{"compound": "Pt3Ag7(110) surface", "space_group": "#25", "system": "6.9 Å film", "method": "DFT (r2SCAN)", "workfunction [eV]": 4.80}
{"compound": "BaSn5Te6(010) surface", "space_group": "#12", "system": "6.8 Å film", "method": "DFT (r2SCAN)", "workfunction [eV]": 4.74}
{"compound": "V3B2(100) surface", "space_group": "#127", "system": "8.5 Å film", "method": "DFT-LDA", "workfunction [eV]": 4.48}
{"compound": "VNbO4(001) surface", "space_group": "#12", "system": "12.5 Å film", "method": "DFT (PBEsol)", "workfunction [eV]": 3.79}